Simulation summary

Compound & Space group & Functional & Heat of formation [eV atom⁻¹] \\
\hline
intermetallic Li$_{2}$MgIr & Fm-3m, cubic & r²SCAN & -0.07 \\